Computed values

1. BaSrGeSe4 (space group Pm): PBEsol (remark: doubtful: the cell and its end members may not have kept one structure) mixing energy relative to Ba₂GeSe₄ and Sr₂GeSe₄ in the P21/m structure 7.572 meV/atom